Computed values

Pb2TeSe [No. 166] by r²SCAN+rVV10 → bulk modulus 49 GPa
potassium calcium aluminum fluoride (KCaAl2F9) [No. 20] by r2SCAN → bulk modulus 48 GPa
yttrium manganese silicide (YMnSi) [No. 129] by r2SCAN → bulk modulus 86 GPa
Ga2(HPO3)3 [No. 176] by r2SCAN → bulk modulus 35 GPa
copper indium germanide (Cu6InGe) [No. 187] by r²SCAN+rVV10 → bulk modulus 140 GPa
yttrium iron silicide (YFe4Si2) [No. 58] by r2SCAN → bulk modulus 135 GPa
C49 HfGe2 by r2SCAN → bulk modulus 121 GPa
brenkite (Ca2(CO3)F2) by r²SCAN+rVV10 → bulk modulus 86 GPa
intermetallic MgNbRu2 [No. 123] by r2SCAN → bulk modulus 176 GPa
intermetallic Nb4Sn3 [No. 220] by r2SCAN → bulk modulus 140 GPa
ilmenite-type CuVO3 [R-3] by r2SCAN → bulk modulus 168 GPa
intermetallic HfNi2Al5 [No. 139] by r2SCAN → bulk modulus 135 GPa
lanthanum gallium germanide (La4Ga3Ge) [No. 25] by r2SCAN → bulk modulus 53 GPa
intermetallic Pa3Al [No. 221] by r2SCAN → bulk modulus 101 GPa
strontium magnesium oxide (Sr3MgO) [No. 221] by r2SCAN → bulk modulus 34 GPa
intermetallic LuCoSn [No. 62] by r2SCAN → bulk modulus 81 GPa